CdZn₃Se₂Te₂ (010) in Cm, thickness t = 4.2 Å by HISS → calculated band gap 3.7 eV
niobium monosulfide in P3m1, substitutional indium impurity at the niobium site, 1 of 18 replaced by r²SCAN+SOC → density of states within about 0.4 eV of the Fermi level 0.619 states/eV per atom
Pb₅SnS₄Se₂ in P3̄m1 by PET-OMat-S (machine-learned potential) (remark: without LO-TO splitting) → highest zone-center phonon frequency 218 cm-1
TaNbN₂ in P6̄2m by PET-OMat-S (machine-learned potential) → shear modulus (Hill average) 220.1 GPa, Young's modulus (Hill average) 541.0 GPa, elastic constant C11 619.7 GPa, elastic constant C12 199.4 GPa, elastic constant C13 146.4 GPa, elastic constant C33 778.4 GPa
Ba2RhNi in R3m by SOGGA → density of states within about 0.4 eV of the Fermi level 1.076 states/eV per atom, largest spin moment on one atom 0.000 μB
HfZrMoIr (110) in F4̄3m, thickness t = 9.2 Å by LDA → calculated band gap 0.0 eV
ZrSnTe₄ in Imma by LDA → density of states within about 0.4 eV of the Fermi level 0.547 states/eV per atom
CdSnAt₄ in P2₁/m by optB86b-vdW → mean electron effective mass 0.25 m_e
YAuOSe in Cmme, substitutional sulfur impurity at the oxygen site, 1 of 8 replaced by PBEsol0 → calculated widest gap near the Fermi level 1.874 eV, calculated gap between filled and empty levels 1.874 eV
AuPSe4 in P-1, Ge substituting for P, 1 in 6 by rVV10 → substitution energy 0.1 eV
purple plague, thin film exposing the (311) face, approx. thickness 13 Å, Sn instead of the outermost Al by PBEsol → density of states within about 0.2 eV of the Fermi level 0.380 states/eV per atom
NaZnSO₄F in C2/c, substitutional chlorine impurity at the oxygen site (site 2 of 2), 1 of 16 replaced by PBEsol → net spin moment of the cell 1 μB, largest spin moment on one atom 0.213 μB